Simulation summary

* amorphous InGaZnO4 cooled from the melt at 270 K/ps, O atom (neighbours Zn at 1.92 Å (which has 4 O), Zn at 1.97 Å (5 O), Zn at 2.07 Å (5 O), In at 2.13 Å (5 O); 2.47 Å from the defect) at interstitial H (charge 0; as H on metal; nearest metals Zn at 1.8 Å, Ga at 2.0 Å, Zn at 2.7 Å, In at 3.1 Å and Ga at 3.1 Å): LAK on r2SCAN geometries (remark: a learned potential made the glass; the structure isn't a minimum in HSE06; this form is never the stable one in HSE06) isotropic ¹⁷O hyperfine coupling -27.8 MHz, principal ¹⁷O hyperfine value (smallest in size) -13.2 MHz, principal ¹⁷O hyperfine value (middle in size) -13.7 MHz, principal ¹⁷O hyperfine value (largest in size) -56.4 MHz